Computed values

We ran rev-vdW-DF2 on N substituting for one Ni atom 2.0 Å beneath the (111) surface of ferromagnetic Ni (off-site relaxation of N) and found that its vertical offset of N above the highest atoms of the clean substrate is -0.83 angstrom, its displacement Δr of N from its nominal lattice site is 1.90 angstrom, its shortest N–Ni distance is 1.78 angstrom, its q_Bader(N) is -0.89 e, its change in the slab's magnetic moment is -2.9 μB and its largest host-lattice atomic displacement u_max is 0.22 angstrom.
When N-substituted 3C-SiC (F-43m, 1.56% of the C sublattice, dopant concentration 7.6×10²⁰ cm⁻³) (neutral dopants in a periodic supercell, undoped r2SCAN lattice parameters, without SOC) is calculated with DFT-r2SCAN (remark: not checked against measurements), the E(lowest split CBM level, doped) − E_CBM(undoped) is -0.119 eV, the unfolded spectral weight of the lowest component of the split conduction band minimum is 33 %, the doping-induced shift of the second-lowest level of the split conduction band edge is -0.004 eV and the spectral weight of the second-lowest sublevel of the split CBM is 67 %.